Calculated properties

We ran HSE06 on MgPb$_2$GeSe$_3$S (Pmm2, no. 25) and found that its mixing enthalpy with respect to Pmm2 Pb$_2$MgGeS$_4$ and Pmm2 Pb$_2$MgGeSe$_4$ is 7.001 meV per atom.